Task: estimate the r2SCAN+rVV10 result for the reaction Mo(CO)6 → Mo(CO)5* + CO on aminated monoclinic HfO2(001), with 3.8 bridging NH2 and 3.8 bridging OH per nm² (1.06 nm² cell) (remark: the slab has a lower form).
Answer: Bader atomic charge of the O atom taking part in the reaction, at the transition state -1.30 e, Bader atomic charge of the Mo atom taking part in the reaction, at the transition state 1.43 e and Bader atomic charge of the C atom taking part in the reaction, at the transition state 1.10 e

Task: estimate the transition-state theory on r2SCAN+rVV10 result for the reaction Ru(tmm)(CO)3 → Ru(tmm)(CO)2* + CO* (Ru(tmm)(CO)3 = tricarbonyl(trimethylenemethane)ruthenium) at a full inhibitor layer of 1-octanethiol (bound by OctSH → C8H17S* + ½ H2; 5.6 per nm²) on clean TiN(100) (cell footprint 1.78 nm², gas pressure set to 10 Pa) (remark: not checked against measurements; from a constrained structure, not a true saddle; with estimated vibrations).
Answer: Arrhenius activation energy E_a with the adsorbed state as initial state, T = 250 °C 6.64 eV, log10 of the forward prefactor in s⁻¹ at 250 °C, with the adsorbed state as the initial state 11.3, log10(k/s⁻¹) from the adsorbed state at 250 °C -52.6 and log10 of the reaction probability at 250 °C -68.3

Task: estimate the transition-state theory on r2SCAN+rVV10 result for the reaction Ru(EtCp)2 → C14H17Ru* + H* (by C-H scission; Ru(EtCp)2 = bis(ethylcyclopentadienyl)ruthenium) at a full inhibitor layer of butylsilane (bound by SiH3(nBu) → SiC4H10* + H2; 6.3 per nm²) on bare Ru(0001) (1.57 nm² cell, gas at 10 Pa) (remark: not checked against measurements; a surface atom is drawn up, over an unknown barrier; from a constrained structure, not a true saddle; the reference layer relaxed to a lower form; with estimated vibrations).
Answer: Arrhenius activation energy E_a with the adsorbed state as initial state, T = 250 °C 6.44 eV, log10 of the forward prefactor in s⁻¹ at 250 °C, with the adsorbed state as the initial state 12.8, log10(k/s⁻¹) from the adsorbed state at 250 °C -49.2 and log10 of the reaction probability at 250 °C -61.9

Q: What does RPBE//r2SCAN+rVV10 give for an inhibitor layer of aniline (bound by aniline → C6H6N* + ½ H2) on bare cubic TaN(100), distorted (1.54 nm² cell) (remark: r2SCAN+rVV10 missed its lab check on layers' densities and losses; its electronic state is in doubt)?
A: The number of molecules per unit area at saturation (until sites run out or further molecules gain over 1.3 eV less than the first) is 3.9 molecules per nm².

Task: estimate the rev-vdW-DF2//r2SCAN+rVV10 result for H2 adsorbed on hydroxylated monoclinic ZrO2(-111), with 4.5 bridging OH per nm², carrying the product of O-H* + MoOCl4 → O-MoOCl3* + HCl (simulation cell cross-section 1.33 nm²) (remark: not checked against measurements).
Answer: adsorption energy for molecular (undissociated) adsorption, negative if favorable -0.15 eV

Task: estimate the transition-state theory on rev-vdW-DF2//r2SCAN+rVV10 result for the reaction MoCl5 → MoCl4* + Cl* at a full inhibitor layer of aniline (bound by aniline + OH* → C6H6N* + H2O; 3.8 per nm²) on disordered RuO2 adlayer on Ru(0001) with surface OH coverage of 3.8 per nm² (model of native RuOx on Ru) (cell footprint 1.57 nm², gas pressure set to 10 Pa) (remark: not checked against measurements; from a constrained structure, not a true saddle; its electronic state is in doubt; one patch of a glass that a learned potential made; the adsorbed precursor is ionized, so this holds only at about one per cell; the product can fall back, so it assumes a further step that takes 1 s; the top may be a constrained point on the way into the layer; with estimated vibrations).
Answer: log10(r_net / s⁻¹) per site at 250 °C, competing reactions neglected -10.2, log10(r_net / s⁻¹) per site at 400 °C, competing reactions neglected -11.2 and log10(r_net / s⁻¹) per site at 550 °C, competing reactions neglected -11.8

Task: estimate the rev-vdW-DF2//r2SCAN+rVV10 result for the reaction SiH3(NiPr2) → SiH2(NiPr2)* + H* (SiH3(NiPr2) = (diisopropylamino)silane) at a full inhibitor layer of butanethiol (bound by BuSH → C4H9S* + ½ H2; 6.1 per nm²) on clean tungsten (110) surface (simulation cell cross-section 1.48 nm²) (remark: not checked against measurements; from a constrained structure, not a true saddle).
Answer: TS energy relative to separated reactants 5.62 eV and activation energy E_a referenced to the adsorbed state 5.97 eV

Task: estimate the transition-state theory on rev-vdW-DF2//r2SCAN+rVV10 (no better than guessing on published processes) result for the initial uptake of bis(cyclopentadienyl)ruthenium with no inhibitor on Si(100)-(2×1), with one NH2 and one H on each dimer, and every NH2 on the same side of the row versus amorphous SiO2 with 4.1 OH per nm² (partial pressure of the precursor: 10 Pa) (remark: this method missed its lab check on sticking probabilities; first steps on ideal surfaces, not a film's selectivity; one patch of a glass that a learned potential made; the slab has a lower form; this approach missed its lab check on selectivity; uptake on nitrided Si may be too high).
Answer: log10 of the uptake rate on nitrided Si over that on SiO2 at 150 °C -3.5, log10 of the uptake rate on nitrided Si over that on SiO2 at 250 °C -3.5 and log10 of the uptake rate on nitrided Si over that on SiO2 at 350 °C -3.5

Q: What does transition-state theory on r2SCAN+rVV10 give for RuO4 adsorbed on Si0.5Ge0.5(100)-(2×1), with one H on each dimer atom (1.22 nm² cell) (remark: not checked against measurements; a lower, reacted state exists; one random arrangement of the alloy)?
A: The k_B T² d ln k_des/dT for molecular desorption at 250 °C is 0.33 eV, the log10 of the desorption prefactor of the molecularly adsorbed species in s⁻¹ at 250 °C is 15.1, the log10 of the molecular desorption rate constant in s⁻¹ at 150 °C is 11.2, the log10 of the molecular desorption rate constant in s⁻¹ at 250 °C is 12.0, the log10 of the molecular desorption rate constant in s⁻¹ at 350 °C is 12.4 and the log10 of the molecular desorption rate constant in s⁻¹ at 450 °C is 12.8.

Q: What does optB88-vdW//r2SCAN+rVV10 give for the reaction Ru(cymene)(chd) → C16H21Ru* + H* (by C-H scission, and then H2O leaves to the gas, taking the surface's OH with it; Ru(cymene)(chd) = (1,3-cyclohexadiene)(p-cymene)ruthenium) on wurtzite-type CoO(0001) surface with a bridging OH coverage of 5.7 nm⁻² (model of the native oxide of Co) (simulation cell cross-section 1.40 nm²) (remark: not checked against measurements; this method nearly closes the oxide's gap)?
A: The ΔE_rxn (separated reactants → adsorbed products) is -0.66 eV, the net reaction energy with reactants and products at infinite separation is 0.31 eV and the energy cost of desorbing the volatile by-product is 0.96 eV.

Task: estimate the rev-vdW-DF2//r2SCAN+rVV10 result for bis(ethylcyclopentadienyl)ruthenium adsorbed on a full inhibitor layer of 1,2-ethanedithiol (bound by ethanedithiol + NH2* → C2H5S2* + NH3; 3.4 per nm²) on amorphous Si3N4 with 4.3 NH2 and 4.3 NH per nm² (1.16 nm² cell) (remark: not checked against measurements; crowded by its periodic images; one patch of a glass that a learned potential made; the reference layer relaxed to a lower form; the slab has a lower form).
Answer: adsorption energy for molecular (undissociated) adsorption, negative if favorable -0.70 eV

Q: What does transition-state theory on rev-vdW-DF2//r2SCAN+rVV10 give for the reaction O-H* + Ta(NtBu)(NMe2)3 → O-Ta(NtBu)(NMe2)2* + HNMe2 (Ta(NtBu)(NMe2)3 = (tert-butylimido)tris(dimethylamido)tantalum) at a full inhibitor layer of (dimethylamino)trimethylsilane (bound by SiMe3(NMe2) + H* → SiC3H9* + C2H7N; 2.8 per nm²) on a-SiO2 (4.1 OH/nm²) (cell footprint 1.45 nm², gas pressure set to 10 Pa) (remark: not checked against measurements; from a constrained structure, not a true saddle; one patch of a glass that a learned potential made; the slab has a lower form; with estimated vibrations)?
A: The Arrhenius activation energy E_a with the adsorbed state as initial state, T = 250 °C is 2.23 eV, the log10(k/s⁻¹) from the adsorbed state at 250 °C is -9.7, the lg(k_rev/s⁻¹), T = 250 °C is 6.7 and the log10 of the reaction probability at 250 °C is -24.9.